When Pb3Sn2Se2Te3 (11-20) [R3m] (8.8 Å thick layer) is calculated with DFT-r2SCAN, the conduction band minimum below the vacuum level is 3.6 eV.
We ran DFT-HSE06 on Ca3N2 (100) [C2/m] (12.1 Å thick layer) (remark: doubtful: it includes the strain energy of another functional's geometry) and found that its surface formation energy is 0.9 J/m².